PBEsol predicts that a neutral Rb vacancy in KRbU2O6 (space group Fm-3m) (40-atom cell, from the pure elements) has a formation energy E$_f$ of 1.90 eV.
HSE06 predicts that neutral Si on the C site in Nb$_4$C$_2$SiSn (space group No. 187) (32-atom cell, from the pure elements) (remark: doubtful: it includes the strain energy of another functional's geometry) has a formation energy E$_f$ of 2.34 eV.
PBEsol gives the neutral Ni vacancy in Ni$_2$CoTi$_2$Si$_{10}$ (space group No. 166) (45-atom cell, from the pure elements) a formation energy E$_f$ of 2.50 eV.
r2SCAN+D4 gives a neutral Te vacancy (site 6 of 6) in BiInSb2Te6 (space group P1) (30-atom cell, from the pure elements) (remark: doubtful: it includes the strain energy of another functional's geometry) a formation energy E$_f$ of 1.78 eV.
MACE-MPA-0 (machine-learned potential) gives the neutral Sn vacancy in SnHgSe (space group No. 67) (24-atom cell, from the pure elements) (remark: doubtful: it includes the strain energy of another functional's geometry) a formation energy E$_f$ of 0.71 eV.
r2SCAN gives a neutral C interstitial in Pd$_6$Ba$_2$SiP (space group No. 166) (30-atom cell, from the pure elements) a formation energy E$_f$ of 2.05 eV.
optPBE-vdW predicts that a neutral Cr vacancy in WCr2 (space group Fd-3m) (24-atom cell, Cr-rich) has a formation energy E$_f$ of 1.69 eV.
r2SCAN predicts that a neutral H interstitial in TlRbC$_2$O$_6$ (space group No. 148) (30-atom cell, from the pure elements) has a formation energy E$_f$ of 0.10 eV.
r2SCAN predicts that the neutral Pt vacancy in AlAgPtRu (space group No. 216) (32-atom cell, from the pure elements) has a formation energy E$_f$ of 1.23 eV.
PET-OMat-S (machine-learned potential) predicts that a neutral P vacancy (8-fold site) in CaRh4P3 (space group P4/mmm) (32-atom cell, from the pure elements) has a formation energy E$_f$ of 3.11 eV.
MACE-MPA-0 (machine-learned potential) gives the neutral Ru vacancy in GaIr$_6$Ru (space group No. 123) (32-atom cell, from the pure elements) a formation energy E$_f$ of 2.12 eV.
PBEsol predicts that the neutral Te vacancy (8-fold site) in Au$_2$Y$_7$Te$_2$ (space group No. 44) (33-atom cell, from the pure elements) has a formation energy E$_f$ of 4.20 eV.
mBEEF predicts that the neutral Ni vacancy (site 3 of 4) in Al$_6$CuNi$_4$Pt (space group No. 99) (24-atom cell, from the pure elements) (remark: doubtful: it includes the strain energy of another functional's geometry) has a formation energy E$_f$ of 1.38 eV.
r2SCAN gives a neutral O interstitial in AgNaF$_4$ (space group No. 140) (24-atom cell, from the pure elements) a formation energy E$_f$ of 2.20 eV.
rev-vdW-DF2 gives neutral In on the Pt site in InPt$_4$Ba (space group No. 216) (24-atom cell, from the pure elements) a formation energy E$_f$ of 0.32 eV.
BLYP predicts that the neutral Zn vacancy in SnZn$_2$Mg$_3$ (space group No. 123) (54-atom cell, from the pure elements) (remark: doubtful: it includes the strain energy of another functional's geometry) has a formation energy E$_f$ of 0.04 eV.
HSE06 gives a neutral B interstitial in AlTa$_4$Si (space group No. 124) (24-atom cell, from the pure elements) (remark: doubtful: it includes the strain energy of another functional's geometry) a formation energy E$_f$ of 0.85 eV.
SOGGA predicts that a neutral native Pt interstitial in ZnAu$_2$PtBa$_6$ (space group No. 146) (30-atom cell, from the pure elements) (remark: doubtful: it includes the strain energy of another functional's geometry) has a formation energy E$_f$ of -1.01 eV.
PBEsol gives the neutral Cr vacancy (next to 4 C and 2 N) in TiCrCN (space group No. 2) (32-atom cell, from the pure elements) a formation energy E$_f$ of 3.81 eV.
PBEsol predicts that a neutral native C interstitial in Ga$_4$Zr$_8$CN$_3$ (space group No. 164) (48-atom cell, from the pure elements) has a formation energy E$_f$ of 1.76 eV.
PBEsol gives the neutral In vacancy (site 3 of 8) in In$_8$PAs$_6$Sb (space group No. 8) (32-atom cell, from the pure elements) (remark: doubtful: it relaxed to a cell whose proportions differ from the given one's by over 8%) a formation energy E$_f$ of 3.19 eV.
PBEsol predicts that the neutral Te vacancy (site 1 of 3) in InY$_6$Te$_5$ (space group No. 12) (36-atom cell, from the pure elements) has a formation energy E$_f$ of 3.67 eV.
r2SCAN gives a neutral Ga vacancy (V_Ga) (site 2 of 3) in Ga4 Mn1 Ni3 Y2 (space group P-4m2, no. 115) (30-atom cell, chemical potentials of the pure elements) a formation energy E$_f$ of 1.90 eV.
vdW-DF gives the neutral Ti vacancy in AlZn$_2$Rh$_4$Ti (space group No. 123) (32-atom cell, from the pure elements) (remark: doubtful: it includes the strain energy of another functional's geometry) a formation energy E$_f$ of 3.65 eV.